DFT results

Au2CaSr4O8 (I4/mmm) was studied in r2SCAN, where its strongest IR peak position equals 525 cm⁻¹, its intensity of the strongest IR band equals 2746 km/mol, its summed IR intensity ΣI_IR equals 7830 km/mol and its highest polar LO phonon frequency equals 610 cm⁻¹. Within r2SCAN, ZrCu2BaS4 (I222) is found to have a strongest IR peak position of 345 cm⁻¹, an intensity of the strongest IR band of 590 km/mol, a summed IR intensity ΣI_IR of 2185 km/mol and a highest polar LO phonon frequency of 388 cm⁻¹. ZnPbF6 (R-3) was studied in r2SCAN, where its strongest IR peak position equals 494 cm⁻¹, its intensity of the strongest IR band equals 613 km/mol, its summed IR intensity ΣI_IR equals 1758 km/mol and its highest polar LO phonon frequency equals 561 cm⁻¹. Within r2SCAN+U and HSE06, K2FeF5·H2O (C2/c) is found to have a strongest IR peak position of 3255 cm⁻¹, an intensity of the strongest IR band of 3335 km/mol, a summed IR intensity ΣI_IR of 6751 km/mol and a highest polar LO phonon frequency of 3338 cm⁻¹.